Q: What does PBE give for HfZr2TiN4 (Pmm2) (Pmm2 order with 62% unlike pairs)?
A: The electronic density of states near the Fermi level (within about 0.4 eV) is 0.305 states/eV per atom.

Task: estimate the PBEsol result for orthorhombic ReTiMo$_{2}$Te$_{8}$ (Pmm2).
Answer: electronic density of states near the Fermi level (within about 0.4 eV) 0.584 states/eV per atom and largest atomic spin magnetic moment 0.000 μB